Relaxed structures from a DFT study of C on Si's site near the interface of nitrided SiO2 on the polar faces of 4H-SiC

They can include metastable forms and reference structures, such as a clean host or a free molecule. Learned potentials proposed many of the starting structures, and made any amorphous part.

A periodic cell (C84H3N13O62Si121, charge -1, net moment 1 μB), relaxed in r2SCAN:
283
Lattice="11.0972 0 0 -0.4268 11.089 0 -0.4669 -0.38 26.8402" pbc="T T T"
C 7.986 0.703 0.548
C 2.029 2.063 0.712
C 3.288 7.293 0.699
C 0.209 7.952 0.69
C 10.13 2.943 0.797
C 6.341 6.519 0.76
N 5.007 1.38 0.926
C 1.216 5.062 0.864
N 8.376 8.789 0.891
N 5.407 9.569 0.87
N 2.452 10.253 0.942
N 10.545 10.974 0.898
N 7.096 3.611 0.972
N 4.195 4.288 0.973
N 9.251 5.828 1.008
Si 9.73 1.138 1.314
Si 5.029 7.857 1.291
Si 1.996 8.555 1.339
Si 10.047 9.292 1.303
Si 7.105 10.009 1.264
Si 1.579 0.328 1.366
Si 6.682 1.905 1.358
Si 3.76 2.592 1.368
Si 0.765 3.336 1.428
Si 8.777 4.139 1.437
Si 5.843 4.78 1.443
Si 2.945 5.519 1.431
Si 8.049 7.08 1.412
Si 4.141 10.761 1.37
Si -0.157 6.254 1.472
C 9.685 1.137 3.215
C 6.713 1.859 3.246
C 4.996 7.777 3.203
C 1.995 8.501 3.232
C 10.128 9.243 3.213
C 7.131 10.032 3.19
C 1.581 0.382 3.251
C 3.715 2.595 3.26
C 0.748 3.337 3.292
C 8.833 4.091 3.3
C 5.858 4.832 3.305
C 2.884 5.568 3.296
C -0.117 6.292 3.319
C 7.982 7.061 3.283
C 4.145 10.736 3.253
Si 6.279 0.143 3.889
Si 3.29 0.873 3.899
Si 0.303 1.608 3.891
Si 8.41 2.356 3.897
Si 5.43 3.093 3.905
Si 2.456 3.833 3.919
Si 10.549 4.565 3.927
Si 7.559 5.332 3.93
Si 4.585 6.066 3.913
Si 1.593 6.791 3.915
Si 9.692 7.543 3.914
Si 6.701 8.301 3.871
Si 3.712 9.01 3.874
Si 0.724 9.742 3.881
Si 8.84 10.49 3.855
C 6.28 0.139 5.787
C 3.294 0.876 5.788
C 0.304 1.61 5.777
C 8.416 2.353 5.785
C 5.438 3.097 5.788
C 2.452 3.839 5.797
C 10.55 4.573 5.8
C 7.561 5.329 5.806
C 4.584 6.067 5.796
C 1.59 6.795 5.801
C 9.69 7.542 5.795
C 6.697 8.285 5.777
C 3.713 9.007 5.777
C 0.73 9.74 5.775
C 8.839 10.483 5.757
Si 1.585 0.374 6.409
Si 9.695 1.112 6.403
Si 6.711 1.862 6.425
Si 3.733 2.604 6.416
Si 0.738 3.34 6.411
Si 8.837 4.087 6.414
Si 5.856 4.827 6.429
Si 2.879 5.569 6.424
Si -0.126 6.308 6.417
Si 7.982 7.055 6.431
Si 4.995 7.788 6.431
Si 2.01 8.518 6.432
Si 10.121 9.262 6.422
Si 7.134 10 6.42
Si 4.144 10.732 6.425
C 1.59 0.371 8.28
C 9.696 1.105 8.276
C 6.712 1.864 8.309
C 3.742 2.61 8.284
C 0.737 3.344 8.28
C 8.831 4.091 8.281
C 5.853 4.827 8.312
C 2.882 5.572 8.298
C -0.132 6.313 8.287
C 7.985 7.052 8.321
C 4.992 7.783 8.32
C 2.007 8.518 8.324
C 10.126 9.265 8.31
C 7.136 9.995 8.312
C 4.144 10.729 8.317
Si 7.994 0.631 8.947
Si 5 1.37 8.949
Si 2.041 2.091 8.89
Si 10.099 2.839 8.873
Si 7.134 3.595 8.944
Si 1.167 5.101 8.893
Si 9.27 5.807 8.942
Si -0.105 -0.102 8.956
Si 4.147 4.332 8.954
Si 6.273 6.553 8.956
Si 3.282 7.291 8.979
Si 0.295 8.026 8.961
Si 8.428 8.778 8.966
Si 5.427 9.501 8.964
Si 2.43 10.242 8.978
C 2.054 2.087 10.725
C 10.092 2.833 10.716
C 1.169 5.116 10.745
C -0.091 -0.098 10.849
C 7.998 0.633 10.838
C 4.996 1.368 10.838
C 7.14 3.597 10.834
C 9.27 5.797 10.839
C 6.272 6.552 10.846
C 4.152 4.338 10.854
C 3.266 7.287 10.894
C 0.281 8.009 10.859
C 8.442 8.781 10.868
C 5.427 9.49 10.861
C 2.422 10.233 10.879
Si 0.744 3.339 11.149
Si 8.871 4.056 11.446
Si 9.728 1.135 11.451
Si 6.704 1.868 11.451
Si 3.703 2.606 11.473
Si 5.865 4.825 11.485
Si 2.845 5.544 11.498
Si -0.121 6.266 11.499
Si 7.99 7.046 11.45
Si 4.978 7.762 11.51
Si 1.952 8.515 11.533
Si 10.169 9.283 11.523
Si 7.142 9.999 11.479
Si 4.137 10.727 11.479
Si 1.606 0.421 11.569
C 0.73 3.364 12.866
C 9.755 1.164 13.342
C 6.696 1.874 13.318
C 7.975 7.04 13.31
C 1.642 0.556 13.399
C 3.727 2.632 13.375
C 8.899 4.035 13.361
C 5.906 4.835 13.396
C 2.83 5.492 13.428
C -0.149 6.214 13.449
C 4.927 7.737 13.423
C 7.17 9.996 13.366
C 4.141 10.713 13.362
C 1.804 8.472 13.452
C 10.272 9.236 13.463
Si 0.424 1.827 13.86
Si 8.425 2.338 13.924
Si 2.222 3.721 13.882
Si -0.373 4.361 13.903
Si 7.654 5.31 13.926
Si 3.608 9.011 13.933
Si 6.271 0.144 13.953
Si 3.296 0.896 13.984
Si 5.431 3.128 13.987
Si 9.667 7.533 13.952
Si 6.684 8.262 13.982
Si 8.912 10.539 13.979
Si 4.546 5.966 14.056
Si 1.544 6.677 14.086
C 0.581 9.166 14.127
C 0.757 3.294 15.183
H 6.687 8.241 15.464
O 3.638 0.973 15.623
O 8.399 2.185 15.569
O 7.92 5.404 15.552
O 3.478 8.922 15.563
N 0.66 9.264 15.598
O 8.583 10.734 15.607
N 6.311 0.4 15.701
O 4.564 5.681 15.705
N 9.441 7.717 15.664
N 5.389 3.098 15.758
N 1.648 6.731 15.876
Si 7.936 0.749 16.189
Si 2.091 8.411 16.221
Si 5.051 1.456 16.281
H 0.756 3.26 16.274
Si 8.972 6.26 16.432
Si 10.444 8.719 16.631
Si 5.014 4.484 16.726
O 10.35 5.393 16.699
Si 0.599 6.218 17.166
O 6.115 5.148 17.738
O -0.011 7.645 17.69
O 7.926 0.875 17.774
O 3.911 3.929 17.831
O 8.249 6.7 17.784
O 2.416 8.595 17.772
O 9.844 9.702 17.777
O 4.891 1.507 17.908
Si 6.882 6.317 18.533
O 1.148 5.648 18.611
Si 4.001 2.589 18.749
O 5.995 7.668 18.676
O 0.295 0.657 18.834
O 2.512 2.019 19.017
Si 10.034 10.457 19.185
Si 7.632 0.36 19.261
Si 2.428 8.893 19.336
O 6.022 10.332 19.311
O 2.103 10.468 19.504
Si 1.713 0.775 19.614
Si 5.525 8.825 19.704
O 8.579 10.78 19.748
O 3.931 8.727 19.887
O 7.417 5.798 19.966
Si 0.67 6.385 20.012
O 10.129 6.216 20.121
O 1.414 7.848 20.069
O 7.439 1.695 20.151
O 4.653 2.807 20.211
O -0.37 9.808 20.546
Si 8.802 5.504 20.753
O 8.937 3.875 20.857
O 6.162 8.448 21.138
O 1.346 0.908 21.206
Si 7.937 2.686 21.34
O 1.185 5.674 21.384
Si 5.14 2.609 21.732
Si 0.191 10.668 21.826
O 6.568 3.363 21.908
O 7.564 10.422 22.141
O 5.437 1.063 22.151
O 8.58 6.102 22.232
O 8.673 1.818 22.501
Si 6.576 9.199 22.488
O 4 3.119 22.747
O 10.499 -0.028 22.792
O 1.268 9.913 22.781
Si 8.951 0.3 23
Si 1.291 5.787 22.987
O 5.3 9.806 23.269
O 2.344 6.925 23.442
O 7.328 8.15 23.416
Si 5.275 0.24 23.535
O 1.838 4.373 23.522
Si 7.729 6.6 23.487
O 6.397 5.696 23.67
O -0.096 6.122 23.737
O 3.713 0.236 23.865
Si 3.187 3.662 24.024
Si 2.031 10.364 24.145
O 8.591 -0.012 24.565
O 4.589 7.319 24.682
O 6.129 0.877 24.779
O 4.194 4.683 24.774
Si 5.293 5.862 24.829
O 8.635 6.55 24.806
Si 2.991 7.529 24.786
O 2.571 9.065 24.918
O 1.499 0.135 25.114
O 2.644 2.537 25.055
Si 10.122 6.053 25.096
O -0.054 2.164 25.205
O 8.273 2.355 25.342
Si 7.592 0.859 25.515
O 9.967 4.469 25.455
Si 1.423 1.656 25.677
Si 9.731 2.91 25.821
O 2.531 6.711 26.118
O -0.288 7.146 26.118
O 6.125 5.869 26.207
H 0.793 4.69 26.614

A periodic cell (C84H3N13O62Si121, charge -1, net moment 1 μB), relaxed in r2SCAN:
283
Lattice="11.0972 0 0 -0.4268 11.089 0 -0.4669 -0.38 26.8402" pbc="T T T"
C 7.985 0.692 0.547
C 2.029 2.053 0.71
C 3.289 7.286 0.701
C 0.209 7.938 0.69
C 10.128 2.934 0.796
C 6.341 6.506 0.764
N 5.006 1.366 0.929
C 1.214 5.05 0.863
N 8.376 8.775 0.893
N 5.407 9.555 0.873
N 2.451 10.239 0.943
N 10.544 10.961 0.899
N 7.096 3.597 0.976
N 4.195 4.274 0.975
N 9.249 5.814 1.011
Si 9.729 1.126 1.312
Si 5.029 7.843 1.294
Si 1.995 8.541 1.344
Si 10.047 9.278 1.304
Si 7.105 9.996 1.264
Si 1.578 0.316 1.363
Si 6.681 1.891 1.361
Si 3.759 2.578 1.37
Si 0.764 3.324 1.429
Si 8.777 4.126 1.442
Si 5.843 4.766 1.445
Si 2.945 5.506 1.428
Si 8.05 7.065 1.415
Si 4.14 10.747 1.371
Si -0.158 6.24 1.472
C 9.685 1.122 3.216
C 6.712 1.843 3.249
C 4.997 7.76 3.206
C 1.994 8.485 3.236
C 10.128 9.226 3.215
C 7.131 10.016 3.191
C 1.58 0.366 3.252
C 3.714 2.578 3.263
C 0.747 3.321 3.294
C 8.833 4.075 3.306
C 5.858 4.814 3.308
C 2.884 5.551 3.295
C -0.117 6.274 3.321
C 7.983 7.044 3.286
C 4.144 10.72 3.255
Si 6.279 0.126 3.89
Si 3.289 0.856 3.901
Si 0.302 1.592 3.893
Si 8.409 2.339 3.9
Si 5.427 3.075 3.91
Si 2.455 3.815 3.92
Si 10.55 4.548 3.933
Si 7.559 5.315 3.934
Si 4.585 6.048 3.915
Si 1.594 6.773 3.917
Si 9.694 7.525 3.917
Si 6.703 8.284 3.872
Si 3.713 8.992 3.875
Si 0.725 9.726 3.884
Si 8.84 10.474 3.856
C 6.28 0.12 5.788
C 3.293 0.855 5.793
C 0.303 1.59 5.782
C 8.415 2.335 5.79
C 5.433 3.076 5.797
C 2.45 3.815 5.8
C 10.553 4.552 5.809
C 7.56 5.309 5.812
C 4.583 6.046 5.798
C 1.593 6.773 5.803
C 9.694 7.52 5.8
C 6.701 8.267 5.775
C 3.716 8.986 5.778
C 0.732 9.719 5.778
C 8.841 10.464 5.76
Si 1.585 0.352 6.412
Si 9.693 1.093 6.406
Si 6.709 1.842 6.428
Si 3.727 2.581 6.426
Si 0.74 3.316 6.422
Si 8.837 4.068 6.419
Si 5.854 4.807 6.435
Si 2.879 5.542 6.426
Si -0.121 6.287 6.425
Si 7.985 7.036 6.433
Si 5.001 7.767 6.427
Si 2.013 8.495 6.434
Si 10.123 9.241 6.424
Si 7.134 9.981 6.42
Si 4.144 10.71 6.426
C 1.588 0.342 8.287
C 9.693 1.087 8.281
C 6.708 1.844 8.313
C 3.731 2.579 8.303
C 0.742 3.314 8.3
C 8.832 4.072 8.287
C 5.85 4.801 8.319
C 2.883 5.535 8.297
C -0.124 6.29 8.296
C 7.99 7.031 8.323
C 5.004 7.758 8.309
C 2.016 8.488 8.324
C 10.128 9.243 8.313
C 7.135 9.975 8.312
C 4.143 10.706 8.317
Si -0.112 -0.124 8.95
Si 7.988 0.611 8.948
Si 2.034 2.049 8.916
Si 10.098 2.821 8.881
Si 7.135 3.574 8.949
Si 1.171 5.074 8.91
Si 9.277 5.789 8.947
Si 4.998 1.344 8.953
Si 4.146 4.301 8.969
Si 6.28 6.528 8.959
Si 3.302 7.25 8.965
Si 0.304 8.005 8.972
Si 8.427 8.76 8.966
Si 5.425 9.474 8.961
Si 2.432 10.21 8.976
C 10.088 2.822 10.726
C -0.115 -0.108 10.847
C 7.985 0.618 10.841
C 4.99 1.342 10.841
C 2.033 2.025 10.782
C 7.142 3.577 10.84
C 1.173 5.081 10.77
C 9.283 5.787 10.84
C 6.29 6.522 10.849
C 3.303 7.23 10.843
C 4.149 4.289 10.877
C 0.295 8.003 10.869
C 8.437 8.774 10.866
C 5.419 9.462 10.858
C 2.422 10.199 10.876
Si 0.734 3.31 11.181
Si 8.871 4.055 11.449
Si 8.006 7.037 11.449
Si 9.704 1.134 11.454
Si 6.692 1.853 11.455
Si 3.692 2.556 11.492
Si 5.868 4.799 11.495
Si 2.857 5.517 11.518
Si -0.107 6.269 11.509
Si 4.993 7.722 11.511
Si 2.009 8.455 11.537
Si 10.161 9.28 11.524
Si 7.122 9.983 11.477
Si 4.132 10.702 11.478
Si 1.571 0.331 11.559
C 0.726 3.303 12.905
C 9.693 1.186 13.346
C 6.665 1.868 13.323
C 8.04 7.072 13.303
C 2.085 8.351 13.319
C 3.639 2.522 13.402
C 8.903 4.053 13.363
C 5.906 4.804 13.41
C 5.013 7.694 13.433
C 7.103 10.003 13.362
C 4.122 10.685 13.354
C 2.839 5.441 13.463
C -0.105 6.252 13.455
C 10.202 9.421 13.463
C 1.446 0.274 13.622
Si 0.32 1.827 13.945
Si 8.383 2.37 13.927
Si 2.207 3.697 13.919
Si -0.367 4.389 13.92
Si 7.677 5.337 13.928
Si 9.738 7.628 13.95
Si 3.674 8.937 13.895
Si 6.227 0.141 13.962
Si 5.39 3.091 14.004
Si 1.616 6.763 14.046
Si 6.721 8.248 13.984
Si 8.793 10.575 13.962
Si 3.259 0.774 14.059
Si 4.559 5.948 14.067
C 0.31 10.076 14.203
C 0.708 3.298 15.225
O 7.965 5.455 15.546
H 6.73 8.242 15.466
O 3.482 9.041 15.526
O 8.357 2.216 15.57
N 9.444 7.82 15.645
N 0.547 9.616 15.593
O 8.529 10.764 15.6
N 6.276 0.409 15.714
O 3.604 0.925 15.678
O 4.575 5.685 15.719
N 5.337 3.086 15.772
N 1.63 6.953 15.829
Si 2.007 8.674 16.088
Si 7.895 0.781 16.198
Si 5.017 1.446 16.318
H 0.684 3.289 16.314
Si 9.013 6.343 16.403
O 10.415 5.516 16.642
Si 10.382 8.895 16.612
Si 5.024 4.495 16.742
Si 0.623 6.403 17.119
O -0.02 7.816 17.637
O 6.16 5.154 17.719
O 2.257 8.943 17.667
O 7.909 0.927 17.778
O 8.305 6.716 17.777
O 9.676 9.761 17.807
O 4.862 1.518 17.942
O 3.935 3.964 17.869
Si 6.936 6.324 18.512
O 1.163 5.791 18.552
O 6.081 7.69 18.653
O 0.394 0.617 18.765
Si 4.009 2.628 18.793
O 2.514 2.095 19.091
Si 2.43 9.011 19.247
Si 10.036 10.514 19.182
Si 7.655 0.435 19.28
O 6.107 10.347 19.319
Si 1.734 0.821 19.657
O 3.958 8.736 19.667
Si 5.553 8.844 19.651
O 2.2 10.561 19.668
O 9.079 -0.086 19.807
O 7.457 5.798 19.946
Si 0.7 6.479 19.978
O 1.449 7.939 19.997
O 7.395 1.776 20.146
O 10.16 6.262 20.114
O 4.69 2.85 20.238
O -0.376 9.821 20.524
Si 8.84 5.531 20.745
O 8.975 3.9 20.871
O 6.064 8.462 21.136
O 1.242 0.965 21.215
Si 7.955 2.723 21.346
O 1.224 5.773 21.354
Si 5.178 2.638 21.757
Si 0.161 10.678 21.819
O 6.599 3.401 21.948
O 7.525 10.422 22.102
O 5.473 1.089 22.166
O 8.59 6.13 22.219
O 8.686 1.811 22.477
Si 6.532 9.207 22.472
O 10.462 -0.087 22.802
O 4.029 3.128 22.769
O 1.265 9.943 22.76
Si 8.921 0.285 22.973
Si 1.31 5.822 22.962
O 5.286 9.827 23.29
O 2.356 6.951 23.448
O 7.308 8.161 23.384
Si 5.269 0.265 23.544
O 1.858 4.396 23.462
Si 7.729 6.619 23.472
O 6.401 5.711 23.673
O -0.082 6.123 23.725
O 3.7 0.273 23.838
Si 3.187 3.686 24.018
Si 2.03 10.387 24.124
O 8.542 -0.021 24.537
O 4.599 7.339 24.702
O 6.101 0.896 24.805
O 4.182 4.713 24.778
Si 5.298 5.878 24.833
O 8.647 6.577 24.785
Si 3.001 7.556 24.791
O 2.586 9.096 24.901
O 1.501 0.15 25.103
O 2.624 2.573 25.053
Si 10.127 6.057 25.079
O -0.058 2.171 25.204
O 8.271 2.347 25.34
O 9.953 4.474 25.445
Si 7.577 0.858 25.513
Si 1.421 1.667 25.673
Si 9.725 2.913 25.818
O 2.526 6.738 26.119
O -0.285 7.136 26.117
O 6.131 5.862 26.211
H 0.788 4.678 26.612

A periodic cell (C84H3N13O62Si121, charge +1, net moment 1 μB), relaxed in r2SCAN:
283
Lattice="11.0972 0 0 -0.4268 11.089 0 -0.4669 -0.38 26.8402" pbc="T T T"
C 7.984 0.7 0.55
C 2.029 2.059 0.712
C 3.288 7.289 0.698
C 0.21 7.948 0.69
C 10.129 2.939 0.797
C 6.343 6.514 0.759
N 5.006 1.376 0.928
C 1.216 5.058 0.865
N 8.375 8.785 0.892
N 5.407 9.565 0.871
N 2.452 10.249 0.944
N 10.544 10.97 0.9
N 7.096 3.606 0.975
N 4.195 4.283 0.975
N 9.251 5.824 1.011
Si 9.729 1.134 1.308
Si 5.029 7.852 1.283
Si 1.995 8.55 1.334
Si 10.047 9.288 1.296
Si 7.104 10.006 1.256
Si 1.578 0.324 1.358
Si 6.681 1.9 1.354
Si 3.759 2.587 1.362
Si 0.765 3.331 1.423
Si 8.777 4.134 1.431
Si 5.843 4.775 1.437
Si 2.946 5.514 1.425
Si 8.05 7.075 1.406
Si 4.141 10.756 1.363
Si -0.157 6.249 1.467
C 9.685 1.131 3.216
C 6.712 1.854 3.248
C 4.996 7.771 3.203
C 1.995 8.496 3.233
C 10.127 9.238 3.213
C 7.13 10.026 3.191
C 1.58 0.377 3.251
C 3.715 2.59 3.262
C 0.747 3.332 3.293
C 8.832 4.086 3.301
C 5.858 4.827 3.306
C 2.884 5.562 3.296
C -0.118 6.286 3.32
C 7.981 7.056 3.283
C 4.144 10.731 3.253
Si 8.839 10.485 3.845
Si 6.279 0.137 3.88
Si 3.289 0.867 3.89
Si 0.302 1.602 3.882
Si 8.409 2.35 3.889
Si 5.429 3.087 3.898
Si 2.455 3.828 3.911
Si 10.548 4.559 3.919
Si 7.559 5.327 3.922
Si 4.585 6.061 3.905
Si 1.593 6.785 3.906
Si 9.691 7.537 3.904
Si 6.701 8.295 3.862
Si 3.713 9.004 3.863
Si 0.724 9.737 3.871
C 6.279 0.133 5.788
C 3.294 0.87 5.79
C 0.303 1.604 5.779
C 8.415 2.347 5.787
C 5.437 3.091 5.79
C 2.45 3.833 5.799
C 10.55 4.566 5.801
C 7.561 5.323 5.808
C 4.582 6.061 5.798
C 1.589 6.788 5.8
C 9.69 7.535 5.795
C 6.696 8.28 5.778
C 3.714 9.001 5.777
C 0.729 9.734 5.774
C 8.838 10.477 5.758
Si 1.585 0.367 6.394
Si 9.693 1.106 6.391
Si 6.71 1.856 6.414
Si 3.733 2.598 6.404
Si 0.737 3.333 6.4
Si 8.835 4.08 6.403
Si 5.855 4.821 6.418
Si 2.878 5.563 6.413
Si -0.127 6.3 6.403
Si 7.981 7.049 6.418
Si 4.995 7.782 6.418
Si 2.01 8.511 6.415
Si 10.12 9.255 6.405
Si 7.133 9.994 6.407
Si 4.144 10.726 6.411
C 1.589 0.364 8.282
C 9.694 1.099 8.278
C 6.71 1.857 8.312
C 3.74 2.604 8.287
C 0.736 3.336 8.286
C 8.83 4.083 8.283
C 5.852 4.82 8.313
C 2.88 5.565 8.301
C -0.133 6.304 8.286
C 7.984 7.045 8.322
C 4.991 7.777 8.321
C 2.006 8.511 8.321
C 10.124 9.257 8.307
C 7.135 9.989 8.313
C 4.144 10.723 8.317
Si -0.112 -0.111 8.93
Si 7.991 0.625 8.936
Si 5 1.364 8.937
Si 2.04 2.085 8.871
Si 10.096 2.832 8.864
Si 7.133 3.588 8.933
Si 4.148 4.327 8.941
Si 1.165 5.092 8.883
Si 9.268 5.799 8.928
Si 6.272 6.546 8.943
Si 0.294 8.016 8.936
Si 8.425 8.771 8.949
Si 3.283 7.284 8.961
Si 5.428 9.494 8.951
Si 2.434 10.232 8.95
C 2.054 2.085 10.729
C 10.09 2.825 10.721
C -0.097 -0.106 10.848
C 7.997 0.627 10.843
C 4.994 1.363 10.841
C 7.137 3.591 10.835
C 1.166 5.104 10.752
C 9.269 5.79 10.839
C 6.27 6.547 10.845
C 0.281 7.997 10.85
C 4.149 4.334 10.856
C 3.263 7.285 10.894
C 8.444 8.777 10.868
C 5.428 9.485 10.863
C 2.425 10.227 10.876
Si 0.735 3.33 11.145
Si 9.719 1.131 11.44
Si 6.703 1.865 11.446
Si 8.864 4.05 11.436
Si 7.987 7.04 11.432
Si 1.601 0.414 11.477
Si 3.71 2.605 11.457
Si 5.865 4.82 11.476
Si 2.844 5.541 11.484
Si -0.125 6.259 11.478
Si 4.98 7.756 11.497
Si 1.947 8.508 11.495
Si 10.17 9.266 11.487
Si 7.142 9.995 11.472
Si 4.146 10.723 11.465
C 0.736 3.353 12.873
C 6.689 1.868 13.321
C 7.978 7.045 13.299
C 1.661 0.646 13.371
C 9.749 1.149 13.35
C 3.706 2.629 13.375
C 8.896 4.028 13.362
C 5.901 4.831 13.396
C 2.828 5.502 13.427
C 4.926 7.732 13.421
C 1.802 8.517 13.441
C 7.172 9.989 13.37
C 4.144 10.701 13.366
C -0.145 6.22 13.457
C 10.307 9.255 13.464
Si 0.355 1.864 13.904
Si 8.41 2.335 13.935
Si 2.215 3.73 13.895
Si -0.389 4.365 13.908
Si 7.65 5.306 13.925
Si 3.637 9.001 13.947
Si 6.282 0.143 13.968
Si 3.364 0.899 14.015
Si 5.436 3.126 14.003
Si 9.651 7.512 13.957
Si 6.683 8.259 13.986
Si 8.886 10.537 14.003
Si 4.552 5.961 14.065
Si 1.545 6.653 14.106
C 0.583 9.146 14.139
C 0.733 3.307 15.2
O 7.92 5.415 15.546
H 6.684 8.228 15.466
N 0.656 9.214 15.507
O 3.647 0.961 15.641
O 8.404 2.178 15.575
O 3.492 8.921 15.571
O 8.582 10.73 15.624
N 6.312 0.4 15.711
O 4.55 5.676 15.705
N 9.421 7.739 15.654
N 5.385 3.099 15.764
N 1.65 6.738 15.883
Si 7.933 0.752 16.219
Si 2.135 8.381 16.245
Si 5.063 1.461 16.315
H 0.715 3.272 16.289
Si 8.951 6.275 16.442
Si 10.393 8.745 16.636
Si 5.017 4.492 16.746
O 10.342 5.423 16.685
Si 0.583 6.233 17.186
O -0.005 7.688 17.646
O 6.13 5.168 17.723
O 9.903 9.787 17.747
O 7.914 0.885 17.792
O 3.918 3.936 17.842
O 8.235 6.743 17.778
O 2.383 8.662 17.773
O 4.886 1.516 17.927
O 1.14 5.678 18.612
Si 6.877 6.335 18.551
O 5.981 7.677 18.684
Si 4.009 2.607 18.786
O 0.289 0.712 18.868
O 2.517 2.048 19.047
Si 10.047 10.497 19.205
Si 7.624 0.358 19.288
O 6.004 10.342 19.312
Si 2.413 8.928 19.361
O 2.095 10.502 19.511
Si 1.71 0.813 19.658
Si 5.516 8.835 19.721
O 8.567 10.737 19.724
O 3.918 8.735 19.877
O 7.43 5.797 19.959
Si 0.667 6.395 20.04
O 10.13 6.223 20.112
O 1.394 7.867 20.053
O 7.463 1.697 20.167
O 4.684 2.826 20.225
O -0.355 9.831 20.545
Si 8.808 5.506 20.767
O 8.951 3.879 20.86
O 6.152 8.458 21.147
O 1.346 0.923 21.244
Si 7.957 2.69 21.361
O 1.196 5.687 21.393
Si 5.16 2.619 21.757
O 6.589 3.369 21.924
Si 0.197 10.671 21.853
O 7.561 10.433 22.132
O 5.45 1.069 22.157
O 8.585 6.115 22.233
O 8.701 1.819 22.509
Si 6.578 9.209 22.499
O 10.495 -0.051 22.808
O 4.01 3.127 22.755
O 1.279 9.904 22.783
Si 8.95 0.295 23.011
Si 1.301 5.79 23.004
O 5.304 9.813 23.28
O 2.353 6.931 23.447
O 7.342 8.161 23.415
Si 5.275 0.246 23.544
O 1.846 4.373 23.524
Si 7.732 6.609 23.494
O 6.399 5.706 23.668
O -0.093 6.123 23.738
O 3.71 0.242 23.857
Si 3.193 3.664 24.035
Si 2.039 10.362 24.152
O 8.577 -0.021 24.568
O 4.597 7.322 24.698
O 6.121 0.885 24.79
O 4.199 4.686 24.784
Si 5.3 5.864 24.832
O 8.639 6.553 24.81
Si 3 7.532 24.793
O 2.584 9.069 24.928
O 1.5 0.133 25.114
O 2.648 2.538 25.061
Si 10.124 6.051 25.097
O -0.053 2.162 25.203
O 8.273 2.351 25.343
Si 7.586 0.86 25.518
O 9.968 4.468 25.457
Si 1.424 1.654 25.673
Si 9.732 2.908 25.817
O 2.529 6.709 26.12
O -0.284 7.141 26.121
O 6.136 5.861 26.21
H 0.792 4.685 26.614
